Simulation summary

An O atom (bonded to 1 In, 1 Ga and 1 Zn; 3.39 Å from the defect) at an O vacancy (charge 0; the missing O was bonded to 2 In and 2 Zn; nearest metals In at 1.7 Å, Zn at 1.9 Å, In at 2.1 Å, Zn at 2.1 Å and Ga at 3.4 Å) in amorphous InGaZnO4 with a low mass density of 5.24 g cm⁻³ was studied in HSE06 on r2SCAN geometries (remark: such values missed their lab check; a learned potential made the glass; the sign means little, as η is near 1), where its oxygen-17 quadrupolar coupling C_Q equals 3.33 MHz.
TiF4 adsorbed on amorphous SiO2 with 4.1 OH per nm² (coverage 0.69 per nm², intact) was studied in HSE06-D3//r2SCAN+rVV10 (remark: the same calculation in r2SCAN+rVV10 missed its lab check; one small patch, and a learned potential made the glass; the surface is metastable, as it has a lower form), where its E_slab+ads − E_slab − E_ads,free equals -0.94 eV.